Simulation summary

amorphous 1:4:1 indium-gallium-zinc oxide, O atom (bonded to 1 In, 1 Ga and 1 Zn at 1.84 to 2.08 Å), defect-free, quenched sample 3
functional: HSE06 on r2SCAN geometries
remark: such values missed their lab check; a learned potential made the glass
¹⁷O quadrupole coupling constant (C_Q): 4.84 MHz

amorphous In-Ga oxide (In:Ga = 3:1), O atom (bonded to 3 In; 2.55 Å from the defect) at an O vacancy with one H 3.6 Å away (charge -1; as H on metal; the missing O was bonded to 3 In and 1 Ga; the metals nearest to the vacant site are Ga at 1.3 Å, In at 1.7 Å, In at 2.6 Å, In at 2.6 Å and In at 3.7 Å)
functional: LAK on r2SCAN geometries
remark: such values missed their lab check; a learned potential made the glass; metals trap two of the electrons, and in HSE06 such forms are almost never as stable as charge +1
¹⁷O quadrupole coupling constant (C_Q): 5.42 MHz

amorphous 1:2:1 indium-gallium-zinc oxide, O atom (bonded to 2 Ga and 1 Zn; 3.04 Å from the defect) at interstitial H (charge -1; as H on metal; nearest metals Ga at 1.6 Å, In at 2.1 Å, Zn at 2.9 Å, Zn at 3.4 Å and Zn at 3.4 Å)
functional: r2SCAN meta-GGA
remark: such values missed their lab check; a learned potential made the glass; usually not the lowest form at this charge; includes a lasting rearrangement of the glass
¹⁷O quadrupole coupling constant (C_Q): 5.78 MHz
quadrupolar asymmetry: 0.42

a-InGaO (In:Ga = 1:5), O atom (bonded to 1 In and 2 Ga; 3.88 Å from the defect) at an O vacancy holding one H (charge -1; as H on metal; the missing O was bonded to 1 In and 2 Ga; nearest metals Ga at 1.7 Å, In at 1.8 Å, Ga at 2.2 Å, Ga at 3.2 Å and Ga at 3.3 Å)
functional: LAK on r2SCAN geometries
remark: such values missed their lab check; a learned potential made the glass; metals trap two of the electrons, and in HSE06 such forms are almost never as stable as charge +1
¹⁷O quadrupole coupling constant (C_Q): 5.59 MHz

a-GaZnO (Ga:Zn = 1:2), O atom (bonded to 4 Zn; 2.70 Å from the defect) at an O vacancy holding one H (charge +1; as H on metal; the missing O was bonded to 1 Ga and 3 Zn; nearest metals Zn at 1.7 Å, Zn at 2.3 Å, Zn at 2.5 Å, Zn at 2.6 Å and Ga at 3.3 Å)
functional: LAK on r2SCAN geometries
remark: such values missed their lab check; a learned potential made the glass; includes a lasting rearrangement of the glass
¹⁷O quadrupole coupling constant (C_Q): 3.45 MHz

a-InGaO (In:Ga = 1:1), O atom (bonded to 3 In; 3.39 Å from the defect) at interstitial H (charge -1; as a hydroxyl; nearest metals Ga at 2.3 Å, Ga at 2.6 Å, In at 2.6 Å, Ga at 2.7 Å and In at 2.7 Å)
functional: HSE06 on r2SCAN geometries
remark: such values missed their lab check; a learned potential made the glass; metals trap two of the electrons, and in HSE06 such forms are almost never as stable as charge +1; includes a lasting rearrangement of the glass
¹⁷O quadrupole coupling constant (C_Q): 5.09 MHz

amorphous In-Ga-Zn oxide (In:Ga:Zn = 2:3:1), O atom (bonded to 3 Ga; 2.75 Å from the defect) at interstitial H (charge -1; as H on metal; nearest metals Ga at 1.5 Å, Ga at 2.4 Å, Ga at 2.8 Å, Ga at 3.1 Å and Ga at 3.3 Å)
functional: HSE06 on r2SCAN geometries
remark: such values missed their lab check; a learned potential made the glass; usually not the lowest form at this charge; includes a lasting rearrangement of the glass
¹⁷O quadrupole coupling constant (C_Q): 4.66 MHz

a-InZnO (In:Zn = 5:1), O atom (bonded to 3 In; 3.37 Å from the defect) at an O vacancy (charge +2; the missing O was bonded to 3 In; nearest metals In at 2.3 Å, In at 2.5 Å, In at 2.8 Å, In at 3.2 Å and In at 3.2 Å)
functional: r2SCAN meta-GGA
remark: such values missed their lab check; a learned potential made the glass
¹⁷O quadrupole coupling constant (C_Q): 4.82 MHz
quadrupolar asymmetry: 0.65

amorphous In-Zn oxide (In:Zn = 1:5), O atom (bonded to 4 Zn; 3.78 Å from the defect) at an O vacancy (charge +2; the missing O was bonded to 3 In and 1 Zn; nearest metals In at 2.3 Å, In at 2.4 Å, In at 2.7 Å, Zn at 2.8 Å and Zn at 3.2 Å)
functional: LAK on r2SCAN geometries
remark: such values missed their lab check; a learned potential made the glass
¹⁷O quadrupole coupling constant (C_Q): 1.28 MHz

amorphous 2:1:1 indium-gallium-zinc oxide, O atom (bonded to 2 In, 1 Ga and 1 Zn; 3.98 Å from the defect) at interstitial H (charge +1; as a hydroxyl; nearest metals Zn at 2.5 Å, In at 2.6 Å, Zn at 2.7 Å, Ga at 2.9 Å and Zn at 2.9 Å)
functional: HSE06 on r2SCAN geometries
remark: such values missed their lab check; a learned potential made the glass; includes a lasting rearrangement of the glass
¹⁷O quadrupole coupling constant (C_Q): 2.83 MHz

amorphous In-Zn oxide (In:Zn = 1:2), O atom (bonded to 1 In and 3 Zn; 3.58 Å from the defect) at an O vacancy holding one H (charge +1; as H on metal; the missing O was bonded to 1 In and 3 Zn; nearest metals Zn at 1.9 Å, Zn at 2.0 Å, In at 2.3 Å, Zn at 2.6 Å and Zn at 3.4 Å)
functional: LAK on r2SCAN geometries
remark: such values missed their lab check; a learned potential made the glass
¹⁷O quadrupole coupling constant (C_Q): -2.84 MHz

a-GaZnO (Ga:Zn = 2:1), O atom (bonded to 3 Ga; to 2 Ga and 1 Zn without the defect; 3.57 Å from the defect) at an O vacancy holding one H (charge +1; as H on metal; the missing O was bonded to 2 Ga and 1 Zn; nearest metals Ga at 1.7 Å, Zn at 3.0 Å, Ga at 3.0 Å, Ga at 3.2 Å and Ga at 3.5 Å)
functional: HSE06 on r2SCAN geometries
remark: such values missed their lab check; a learned potential made the glass; includes a lasting rearrangement of the glass
¹⁷O quadrupole coupling constant (C_Q): 5.43 MHz